Calculated properties

HSE run on TaCrN (space group P31m, No. 157), C-for-N substitution (CN) (site 2 of 2), substitution level 1/9 finished: density of states N(E) averaged over approximately EF ± 0.4 eV = 0.431 states/eV per atom
MS-B86bl run on Zr₃NbC₄ (space group Cmmm, No. 65), neutral C-site vacancy (VC) (next to 1 Nb and 5 Zr), 32-site supercell finished: density of states N(E) averaged over approximately EF ± 0.4 eV = 0.238 states/eV per atom
rev-vdW-DF2 run on Hf₃Ta₂S₆Se₄ (space group Cm, No. 8) finished: density of states N(E) averaged over approximately EF ± 0.4 eV = 0.320 states/eV per atom
r²SCAN run on Mg₂MnPd₃ (space group P3̄m1, No. 164), neutral H interstitial (Hᵢ), 36-site supercell (remark: not the ground state) finished: density of states N(E) averaged over approximately EF ± 0.4 eV = 0.383 states/eV per atom, DOS spin polarization near EF = -17.73 %, cell spin magnetic moment = 26.98 μB, largest atomic spin magnetic moment = 4.135 μB
r²SCAN run on Au₃Ag₁₂In (space group P4/mmm, No. 123), neutral Au-site vacancy (VAu) (site 1 of 2), 32-site supercell finished: density of states N(E) averaged over approximately EF ± 0.4 eV = 0.277 states/eV per atom
HSE run on La₅GeSe₄ (space group I4/m, No. 87) finished: density of states N(E) averaged over approximately EF ± 0.4 eV = 0.395 states/eV per atom
HSE run on Cu₃NiTe₂Se₂ (space group Cmm2, No. 35) (remark: doubtful: the cells may differ in a second way, such as a distortion that only some of them made, so their differences needn't come from the stated change) finished: density of states N(E) averaged over approximately EF ± 0.4 eV = 0.383 states/eV per atom, mixing enthalpy with respect to P4̄3m Cu₃NiTe₄ and P4̄3m Cu₃NiSe₄ = -21.98 meV per atom
MS1 run on PdCuAg₆ (space group Fmmm, No. 69) (remark: doubtful) finished: density of states N(E) averaged over approximately EF ± 0.4 eV = 0.321 states/eV per atom
r²SCAN run on Ga2AlN2P (space group P63mc), Hg substituting for Ga (3-fold site), 25% Hg finished: density of states N(E) averaged over approximately EF ± 0.4 eV = 0.169 states/eV per atom
GFN1-xTB (tight binding) run on Pt₄Se₃S (space group Pm3̄m, No. 221) finished: density of states N(E) averaged over approximately EF ± 0.4 eV = 0.632 states/eV per atom, highest Gamma-point phonon wavenumber of the calculated cell = 232.9 cm^-1
r2SCAN+SOC run on ZrCuSi (space group Pnma, No. 62), Li-for-Cu substitution (LiCu), substitution level 1/8 finished: density of states N(E) averaged over approximately EF ± 0.4 eV = 0.414 states/eV per atom
HSE run on SrAuSbSe₃ (space group P2₁/m, No. 11), Na-for-Sr substitution (NaSr), substitution level 1/4 finished: density of states N(E) averaged over approximately EF ± 0.4 eV = 0.096 states/eV per atom
GGA-PBEsol run on CaMg5Ga2 (space group Immm) finished: density of states N(E) averaged over approximately EF ± 0.4 eV = 0.387 states/eV per atom
r2SCAN+SOC run on RhIn₅ (space group Pmma, No. 51), neutral N interstitial (Nᵢ), 24-site supercell finished: density of states N(E) averaged over approximately EF ± 0.4 eV = 0.348 states/eV per atom
r²SCAN run on Co5NiCu2 (space group Pmm2) finished: density of states N(E) averaged over approximately EF ± 0.4 eV = 0.839 states/eV per atom, DOS spin polarization near EF = -66.03 %, largest atomic spin magnetic moment = 1.954 μB
HSE run on YPd₆Cu₆ (space group C2/m, No. 12) finished: density of states N(E) averaged over approximately EF ± 0.4 eV = 0.236 states/eV per atom